DFT results

r²SCAN gives rhombohedral Al-Nb-Mo-Co compound AlNb<sub>2</sub>Mo<sub>3</sub>Co<sub>7</sub> (R3m) (remark: doubtful) an atomic volume of 13.2 Å3/atom.
HSE06@PBE gives 3R-InSe a computed band gap E<sub>g</sub> of 0.85 eV. Experimentally, it has a band gap of 1.25 eV (γ, single crystal, 298 K, PL peak energy, exfoliated multilayer flake about 20 nm thick, photoluminescence).
r²SCAN predicts that orthorhombic Si<sub>2</sub>GeO<sub>6</sub> (C222) (+2% biaxial strain in the (010) plane, other dimensions held) has a m<sub>e</sub>* of 0.53 m0.
LDA predicts that rhombohedral HgSiSb<sub>2</sub> (R3m) (at 4.5 GPa) has a density of states within about 0.2 eV of the Fermi energy of 0.388 states/eV per atom.
PBEsol predicts that monoclinic ordered Sn<sub>1.5</sub>Ge<sub>1.5</sub>N<sub>4</sub> (Pm) (-0.75% biaxial strain in the (001) plane) has a strain energy of 0.997 meV per atom and a ⟨σ<sub>∥</sub>⟩ (tension positive) of -1.372 GPa.
MS2 gives L10 PtZn (at 12 GPa) a density of states within about 0.2 eV of the Fermi energy of 0.209 states/eV per atom and a mean carrier speed at the Fermi energy of 11.91 10⁵ m/s.
PBE predicts that tetragonal Nb<sub>2</sub>Se<sub>5</sub> (niobium selenide) (I4/mmm) (at 2 GPa) has a ΔV/V of -4.898 %.
PBEsol gives rhombohedral Li<sub>3</sub>VTe<sub>3</sub>S (R3m) (remark: without LO-TO splitting) an ω<sub>max</sub>(Γ) of 489 cm⁻¹.
PET-MAD-S 1.6+D3(BJ) (machine-learned potential) predicts that C3Si3N8 (R-3m) has a ΔE<sub>f</sub> of 0.22 eV/atom.
HSE06@PBE predicts that orthorhombic CsCdI<sub>2</sub>Br (Pmmm) (+2.4% uniaxial strain along [010], other dimensions held) has a computed minimum vertical band gap of 2.260 eV.
Stillinger-Weber (force field) predicts that CdHgSe2 (P3m1) (+2.4% uniaxial strain along [1-100]) has an atomic volume of 28.2 Å3/atom.
r²SCAN gives AlCu (Pm-3m) (started as CsCl type) a density of states within about 0.2 eV of the Fermi energy of 0.290 states/eV per atom and a mean carrier speed at the Fermi energy of 9.108 10⁵ m/s.